Calculated properties

## CuRhTi(110) surface (I4mm), slab thickness = 6.7 Å
HSE03 results
density of states within about 0.2 eV of the Fermi level: 0.588 states/eV per atom

## CoPd (R-3m), (10-11) surface, 9.1 Å film
HSE12s results
remark: doubtful: the cells may be in different spin or electronic states, so their differences needn't come from the stated change
density of states within about 0.2 eV of the Fermi level: 0.216 states/eV per atom
spin polarisation near the Fermi level: 4.10 %
largest spin moment on one atom: 2.424 μB

## Ir2Sc3Mg(110) surface (P4/mmm), slab thickness = 6.6 Å
HSE results
remark: doubtful
density of states within about 0.2 eV of the Fermi level: 0.748 states/eV per atom

## Pt2GeBi(100) surface (Pbcm), slab thickness = 7.8 Å
rev-vdW-DF2 results
density of states within about 0.2 eV of the Fermi level: 0.560 states/eV per atom

## SnAg3Mg4(11-20) surface (R-3m), slab thickness = 9.5 Å
GGA-PBEsol results
remark: doubtful
density of states within about 0.2 eV of the Fermi level: 0.341 states/eV per atom

## Sn3Te (P4/mmm), (110) surface, 12.3 Å film
r²SCAN results
remark: doubtful
density of states within about 0.2 eV of the Fermi level: 0.441 states/eV per atom

## SrCa2Ga2 (P4/mbm)
GGA-PBEsol results
remark: doubtful
density of states within about 0.2 eV of the Fermi level: 0.649 states/eV per atom

## AlRu2Nb(110) surface (P4/mmm), slab thickness = 4.4 Å
r2SCAN+rVV10 results
density of states within about 0.2 eV of the Fermi level: 0.966 states/eV per atom

## NiHfAs2, (001) film, about 13 Å thick (on the ordered crystal's own axes), with Sb for the outermost As
r²SCAN results
density of states within about 0.2 eV of the Fermi level: 0.388 states/eV per atom

## NiCoRu(100) surface (I4mm), slab thickness = 10.2 Å
GGA-PBEsol results
density of states within about 0.2 eV of the Fermi level: 1.570 states/eV per atom
spin polarisation near the Fermi level: -10.13 %
largest spin moment on one atom: 1.748 μB

## V7Ta6(10-11) surface (R-3m), slab thickness = 4.3 Å
GGA-PBEsol results
density of states within about 0.2 eV of the Fermi level: 1.555 states/eV per atom

## Fe3As(111) surface (Pm-3m), slab thickness = 6.2 Å
r2SCAN+rVV10 results
density of states within about 0.2 eV of the Fermi level: 0.852 states/eV per atom
spin polarisation near the Fermi level: -51.55 %
largest spin moment on one atom: 3.021 μB
orbital moment of the most magnetic element: 0.048 μB

## Co3Si(101) surface (I4/mcm), slab thickness = 4.0 Å
LDA results
density of states within about 0.2 eV of the Fermi level: 1.291 states/eV per atom
spin polarisation near the Fermi level: -62.13 %
largest spin moment on one atom: 1.296 μB

## V7Mo2 (C2/m), (001) surface, 8.5 Å film
HSE results
density of states within about 0.2 eV of the Fermi level: 0.947 states/eV per atom

## Al4Cu2Ni3Pt (P3m1)
r2SCAN+rVV10 results
density of states within about 0.2 eV of the Fermi level: 0.497 states/eV per atom

## Ni7Fe2 (P-31m)
HSE results
remark: doubtful: the cells may be in different spin or electronic states, so their differences needn't come from the stated change
density of states within about 0.2 eV of the Fermi level: 0.211 states/eV per atom
spin polarisation near the Fermi level: 4.39 %

## NiSi2, (311) film, about 15 Å thick, with Sn for the outermost Si
GGA-PBEsol results
density of states within about 0.2 eV of the Fermi level: 0.197 states/eV per atom

## Ho2PdZn (P4/mmm), (110) surface, 5.0 Å film
GGA-PBEsol results
density of states within about 0.2 eV of the Fermi level: 2.401 states/eV per atom
spin polarisation near the Fermi level: -69.32 %
largest spin moment on one atom: 3.466 μB

## Ba3Ag5, (110) film, about 9 Å thick, with La for the outermost Ba
r²SCAN results
density of states within about 0.2 eV of the Fermi level: 0.686 states/eV per atom

## Al2GaAuLa, (100)-cut slab, t_film ≈ 9 Å, surface ∥ parent {100}_tet, Zn replacing the outermost Al
HSE results
density of states within about 0.2 eV of the Fermi level: 0.437 states/eV per atom

## Pt7Hf(100) surface (I4/mmm), slab thickness = 7.9 Å
r2SCAN+SOC results
density of states within about 0.2 eV of the Fermi level: 0.914 states/eV per atom

## Pt4In, (100) film, about 9 Å thick ({310} on the underlying cubic axes), with Pd for the outermost Pt
TM results
density of states within about 0.2 eV of the Fermi level: 0.812 states/eV per atom

## SnPt2Y (P63/mmc)
r²SCAN results
density of states within about 0.2 eV of the Fermi level: 0.414 states/eV per atom

## AlHf4C2Te(11-20) surface (P-6m2), slab thickness = 8.4 Å
v2-sregTM results
density of states within about 0.2 eV of the Fermi level: 0.583 states/eV per atom